Within r2SCAN+rVV10, C18H10FeN4 [P-1] is found to have an electron band mass of 28.00 m_0.